Calculated properties

r2SCAN+rVV10 run on clean GaAs(110) surface, etch step *AsH + HCl(g) → Cl (on 1 Ga) + *AsH-H (HCl splitting its H-Cl bond; once the site has reacted with 1 HCl), cell area 1.35 nm² finished: new As-H bond length in the product = 1.52 Å